First-principles data

Task: estimate the CCSD(T)//ωB97X-D3(BJ) result for the unimolecular decomposition of RuF(CO)$_{3}$(g) to Ru(CO)$_{3}$(g) and F(g) (remark: not checked against measurements).
Answer: bond dissociation energy (BDE) at 0 K 4.17 eV

Q: What does ωB97M-V//ωB97X-D3(BJ) give for the gas-phase dissociation GaCl(NMe3) → Ga(NMe3) + Cl (remark: not checked against measurements)?
A: The bond dissociation energy (BDE) at 0 K is 4.87 eV.

Q: What does ωB97M-V//ωB97X-D3(BJ) give for the unimolecular decomposition of RhFCl(g) to RhF(g) and Cl(g) (remark: not checked against measurements)?
A: The bond dissociation energy (BDE) at 0 K is 3.42 eV.

Q: What does r²SCAN-D4//ωB97X-D3(BJ) give for the gas-phase dissociation Se(vinyl)Cl → SeCl + C2H3 (remark: not checked against measurements)?
A: The bond dissociation energy (BDE) at 0 K is 2.90 eV.